Computed values

With GGA-PBE, we obtain for platinum monogermanide (PtGe) [Pnma, orthorhombic] (on the lattice of NiGe) an electronic density of states near the Fermi level (within about 0.2 eV) of 0.211 states/eV per atom.
Calculations on AgGaOS [P3m1, trigonal] (at 2.5 GPa) with GGA-PBEsol yield a unit cell dimension a of 3.303 Å, a cell length c of 6.691 Å, a mass density of 5.927 g/cm³, a mean NN distance of 2.126 Å, a shortest Ag–neighbor distance in the first coordination shell of 2.298 Å and a distance from silver to the furthest atom in its first coordination sphere of 2.483 Å.
Calculations on luzonite-type InGa3As4 with GGA-PBE yield a unit cell dimension a of 5.860 Å, a mass density of 5.147 g/cm³ and a mean NN distance of 2.523 Å.
Calculations on TiTaMo2 [Fm-3m, cubic] with EAM (force field) yield a volume of 16 A^3/atom.
Calculations on Hg2SeTe [R3m, rhombohedral] with GGA-PBEsol yield a formation energy of -0.2 eV per atom.
With MACE-MPA-0 (machine-learned potential), we obtain for ScTaV2Re2 [Imm2, orthorhombic] a compression modulus of 207 GPa.
With GGA-PBE, we obtain for cubic PbTiO3 [Pm-3m] (on the lattice of BaTiO3) a G_Hill of 81.09 GPa, a VRH-averaged elastic modulus E of 205.2 GPa, an elastic constant C11 of 231.9 GPa, an elastic constant C12 of 102.9 GPa and an elastic constant C44 of 94.49 GPa. Experimentally, unstrained PbTiO3 (P4mm) has a Young's modulus of 81 GPa (298 K). Experimentally, unstrained PbTiO3 (cubic paraelectric, Pm-3m) has a C11 of 234 GPa (783 K) and a C44 of 62 GPa (783 K).
Calculations on Pb2Sn8Se5Te5 [Cm, monoclinic] (-2.4% biaxial strain in the (001) plane) with GGA-PBEsol yield a computed electronic band gap of 0.0 eV.
Calculations on Sc2In2AlN5 [R3m, rhombohedral] (-2.25% uniaxial strain along [0001]) with LAK yield a computed Eg^dir of 2.406 eV.
Calculations on LaLuSc2O6 [P-3m1, trigonal] with SevenNet-0 (machine-learned potential) yield a softest optical mode frequency at q = 0 (negative if unstable) of 66.37 cm-1.
Calculations on tantalum monoarsenide (TaAs) [I41md, tetragonal] (-0.75% biaxial strain in the (001) plane) with SevenNet-0+D3(BJ) (machine-learned potential) yield a volume of 17 A^3/atom.
Calculations on Ge3Si3N8 [C2] (+2.4% biaxial strain in the (010) plane) with GGA-PBE yield an effective mass of electrons of 0.32 m0.
Calculations on SbFe3O6 [R3, rhombohedral] with PET-OMat-S (machine-learned potential) yield a G_Hill of 48.31 GPa, a VRH-averaged elastic modulus E of 130.5 GPa, an elastic constant C11 of 256.2 GPa, an elastic constant C12 of 128.3 GPa, an elastic constant C13 of 96.18 GPa and an elastic constant C33 of 184.8 GPa.
Calculations on RuFe [Cm, monoclinic] (-1% biaxial strain in the (001) plane) with GGA-PBEsol (remark: doubtful) yield a unit cell dimension a of 8.365 Å, a b of 2.548 Å, a cell length c of 7.205 Å, a mass density of 11.22 g/cm³, a mean NN distance of 2.493 Å and a shortest Fe–neighbor distance in the first coordination shell of 2.473 Å.
With GGA-PBEsol, we obtain for gadolinium scandium oxide (GdScO3) [P3m1, trigonal] (on the lattice of GdLuO3) a magnetization M of 1.4 μB/atom.
Calculations on ZrGe2SiO8 [C2, monoclinic] (+3% biaxial strain in the (001) plane, other dimensions held) with rigid-ion Morse (force field) yield a ΔE vs. the undeformed cell of 3.124 meV atom⁻¹ and an average in-plane stress (σxx + σyy)/2 (tensile > 0) of 0.906 GPa.
With PET-OMAD-S (machine-learned potential), we obtain for AlGa3P4 [P-43m] a formation energy of -0.4 eV per atom.
With GGA-PBEsol, we obtain for WMoC2 [Pmm2, orthorhombic] (-1.6% uniaxial strain along [010]) an electronic density of states near the Fermi level (within about 0.2 eV) of 0.180 states/eV per atom, an average Fermi velocity of 5.294 10⁵ m/s, a ΔE vs. the undeformed cell of 5.314 meV atom⁻¹ and an applied uniaxial stress (σ > 0 for tension) of -10.08 GPa.
With PBE+SOC, we obtain for Sc2AlAs3 [P-6m2, hexagonal] an electronic density of states near the Fermi level (within about 0.2 eV) of 0.196 states/eV per atom.
With PET-OMat-S+D3(BJ) (machine-learned potential), we obtain for TaNb2VO10 [Pm, monoclinic] (-2.4% uniaxial strain along [010]) a ΔE vs. the undeformed cell of 5.345 meV atom⁻¹ and an applied uniaxial stress (σ > 0 for tension) of -5.140 GPa.
Calculations on hexagonal gallium mononitride (at 10 GPa) with GGA-PBEsol yield a compression modulus of 231 GPa. Experimentally, GaN (wurtzite, P63mc) at ambient pressure has a bulk modulus of 210 GPa (Brillouin scattering).
With PBE+U, we obtain for Gd2Cu9Mn3P7 [Pm, monoclinic] a formation energy of -0.4 eV per atom.
With LDA, we obtain for 8H-ZnS [P63mc] (-2% biaxial strain in the (0001) plane) an effective mass of electrons of 0.18 m0. Measurements on unstrained ZnS (phase not stated) find an electron mass of 0.28 m_e (300 K).
Calculations on RbMgCoF6 [Imma, orthorhombic] with PBE+U yield a formation energy of -3.0 eV per atom.
With GFN1-xTB (tight binding), we obtain for GeSi7 [Cmm2, orthorhombic] (at 1.5 GPa) (remark: without LO-TO splitting) a top zone-centre optical mode of 478 cm-1.
Calculations on a sheet of BiCl3 (+1.6% uniaxial strain in its plane, at right angles to a shortest lattice vector, other dimensions held) with GGA-PBE yield an E_vac − E_CBM of 4.5 eV.
Calculations on Pb2CGe [Pm, monoclinic] with GGA-PBE (remark: doubtful: it includes the strain energy of another functional's geometry) yield a formation energy of 0.6 eV per atom.
Calculations on Cd2ZnSeTe2 [Imm2, orthorhombic] with LDA yield a unit cell dimension a of 4.317 Å, a b of 4.349 Å, a cell length c of 18.43 Å, a mass density of 5.992 g/cm³, a mean NN distance of 2.615 Å and a shortest Cd–neighbor distance in the first coordination shell of 2.622 Å.
Calculations on CrNiSe2 [P-3m1, trigonal] with HSE06 (remark: doubtful) yield a largest atomic spin magnetic moment of 3.476 μB.
Calculations on CdZn5STe5 [P3m1, trigonal] with Stillinger-Weber (force field) (remark: without LO-TO splitting) yield a top zone-centre optical mode of 391 cm-1.
Calculations on LiAg2 [P-62m, hexagonal] (-1.2% uniaxial strain along [1-100]) with GGA-PBE yield a unit cell dimension a of 7.705 Å, a cell length c of 2.881 Å, a mass density of 7.427 g/cm³, a mean NN distance of 2.705 Å, a shortest Ag–neighbor distance in the first coordination shell of 2.669 Å and a distance from silver to the furthest atom in its first coordination sphere of 2.981 Å.
With GGA-PBE, we obtain for Cu2InAlO4 [P-3m1] a softest optical mode frequency at q = 0 (negative if unstable) of 50.66 cm-1.